{"compound": "Au2 Cu1 Ti2", "space_group": "C2/m, monoclinic", "method": "r²SCAN", "field gradient's asymmetry (Cu)": 0.43}